Crystal, Symmetry, Case, Method, Remark, Formation energy E_f [eV]
ordered Sb2Se1.5Te1.5, P1, "v_Sb[0] defect (site 1 of 4), 30 atoms per supercell, pure elements as reference", optB88-vdW, doubtful: it includes the strain energy of another functional's geometry, 1.0
tantalum diarsenide, C2/m, "v_As[0] defect (6-fold site), 36-atom supercell at -0.8% equibiaxial strain parallel to (010), As-rich growth conditions", MACE-MPA-0 (machine-learned potential), -, 2.0
InAlPAs, P3m1, "neutral Al-on-P antisite (next to 3 Al and 1 In), 36-atom cell, from the pure elements", DFT-PBEsol, doubtful, 3.4
TaNb2C3, P2/m, "v_C[0] defect (site 2 of 4), 24 atoms per supercell, pure elements as reference", DFT-r2SCAN, -, 0.4
KInSn, F-43m, "Sn_In[0] defect, 24 atoms per supercell, pure elements as reference", optB88-vdW, doubtful: it includes the strain energy of another functional's geometry, 0.0
ordered W0.75Mo0.25S1.5Se0.5, P3m1, "Li_i[0] defect, 36 atoms per supercell, pure elements as reference", PBE+D3(BJ), doubtful, -0.6
copper, Fm-3m, "Cu_i[0] defect, 27 atoms per supercell, pure elements as reference", DFT-PBEsol, doubtful, 5.4
Mg2SnBr6, -, "neutral Mg vacancy in a sheet, 27-atom cell, from the pure elements", PET-OMat-S (machine-learned potential), -, 4.3
ScInN2, R-3m, "neutral N vacancy (next to 6 In), 32-atom cell, from the pure elements", DFT-PBE, doubtful, 1.2
rock-salt CsBr, Fm-3m, "neutral Cs vacancy, 32-atom cell, Br-rich", DFT-PBEsol, -, 1.1
ordered LiTa0.5Nb0.5O3, R3, "v_Li[0] defect (site 1 of 2), 40 atoms per supercell, pure elements as reference", DFT-PBE, doubtful: it includes the strain energy of another functional's geometry, 5.1
ordered InAl0.5Ga0.5S3, R3, "v_In[0] defect (site 1 of 2), 30 atoms per supercell, pure elements as reference", DFT-r2SCAN, doubtful: it includes the strain energy of another functional's geometry, 4.1